DFT results

O$_4$SbTl [#13] was studied in r²SCAN, where its K$_0$ equals 136 GPa.
Within r²SCAN, O$_{32}$PtTi$_{15}$ [#115] is found to have a K$_0$ of 194 GPa.
Ca$_3$MgSnTe$_5$ [#156] was studied in r²SCAN, where its K$_0$ equals 42 GPa.
Within r²SCAN, SnIrBr5 [P21] is found to have a K$_0$ of 7 GPa.
CsGe$_2$Ir$_4$Si$_2$Y [#123] was studied in r²SCAN, where its K$_0$ equals 74 GPa.
CuErO$_6$Y$_2$ [#2] was studied in r²SCAN, where its K$_0$ equals 157 GPa.
ruthenium carbide (RuC) [#216] was studied in r²SCAN+rVV10, where its K$_0$ equals 281 GPa.
calcium metatantalate (CaTa$_2$O$_6$) [#136] was studied in r²SCAN, where its K$_0$ equals 189 GPa.